First-principles data

crystal & symmetry & method & magnetic moment [μB per atom] \\
\hline
CoPtPdAg & Pmmm & LDA (VWN) & 0.65 \\